Compound  Space group  Case  Theory  Remark  A_iso(²⁹Si) [MHz]  ²⁹Si dipolar hyperfine coupling T (A∥ = a_iso + 2T) [MHz]
4H-SiC  P63mc  Cl on C's site next to Sc on Si's site, 4H polytype, charge +1, spin 1/2, on the quasi-cubic site of C and the quasi-cubic site of Si, about Cs symmetry, nucleus: Si with 4 C at 1.89 to 1.90 Å and 1 Si at 2.61 Å, 2.61 Å from the atom with the most spin, mean of 2 alike  r2SCAN on HSE06 geometries  the isotropic part lacks core polarization  -12.3  -1.74
Si  -  Se–Au complex (Se_Si–Au_Si), charge +1, spin 1, about C3v symmetry, nucleus: Si with 4 Si at 2.34 to 2.36 Å, 3.86 Å from the atom with the most spin, mean of 6 alike  PBEsol on HSE06 geometries  the ground state is unsure; the isotropic part lacks core polarization  -7.57  -2.01
beta-Si3N4  -  Ti–Mg complex (Ti_Si–Mg_Si), charge -1, spin 1/2, about C1 symmetry, nucleus: Si with 4 N at 1.73 to 1.74 Å, 3.33 Å from the atom with the most spin  DD-PBE0 on HSE06 geometries  the isotropic part lacks core polarization  3.36  -0.59